monoclinic Hf₃ZrO₈ (space group C2/m), at 6 GPa by DFT-LDA → average electron effective mass 0.73 mₑ
erniggliite (Tl₂As₂SnS₆), -1.2% biaxial strain in the (0001) plane by GLLB-SC → average electron effective mass 0.42 mₑ
BiNbO4 (space group Cmmm) by GGA-PBEsol → average electron effective mass 0.52 mₑ
BaSrHfTiO6 (space group P4/nmm) by r2SCAN meta-GGA (remark: doubtful) → average electron effective mass 0.73 mₑ